DFT results

Q: What does r2SCAN meta-GGA give for Rb2SiH4 (P21/m)?
A: The ΔE_hull is 58 meV atom⁻¹, the atomization energy per atom is 2.40 eV per atom and the density ρ is 2.19 g/cm³.